Calculations on Sr<sub>2</sub>ScAuO<sub>6</sub> (space group Fm-3m) with GGA-PBEsol yield a Hill-averaged Poisson ratio of 0.268, a longitudinal wave velocity of the polycrystalline aggregate of 6.377 km/s, a speed of sound (shear waves, polycrystal) of 3.591 km/s and a Debye temperature derived from elastic moduli of 509.1 K. With GGA-PBEsol, we obtain for ordered HfIn<sub>0.5</sub>Ga<sub>0.5</sub> (space group Amm2) a Hill-averaged Poisson ratio of 0.297, a longitudinal wave velocity of the polycrystalline aggregate of 4.077 km/s, a speed of sound (shear waves, polycrystal) of 2.191 km/s and a Debye temperature derived from elastic moduli of 269.5 K. Calculations on K<sub>2</sub>VMnF<sub>6</sub> (space group Fm-3m) with GGA-PBEsol yield a Hill-averaged Poisson ratio of 0.336, a longitudinal wave velocity of the polycrystalline aggregate of 5.645 km/s, a speed of sound (shear waves, polycrystal) of 2.809 km/s and a Debye temperature derived from elastic moduli of 387.5 K. Calculations on K<sub>2</sub>RbIrH<sub>6</sub> (space group Fm-3m) with PET-OMAD-S+D3(BJ) (machine-learned potential) yield a Hill-averaged Poisson ratio of 0.264, a longitudinal wave velocity of the polycrystalline aggregate of 3.659 km/s, a speed of sound (shear waves, polycrystal) of 2.071 km/s and a Debye temperature derived from elastic moduli of 282.7 K.